Calculations on the etch reaction NiCl2(s) + Hhfac(g) → NiCl(hfac)(g) + HCl(g) of NiCl2 bulk (R-3m) with rev-vdW-DF2//r2SCAN+rVV10 (remark: only r2SCAN+rVV10 has a lab check's verdict) yield an overall reaction energy per removed atom of 1.92 eV.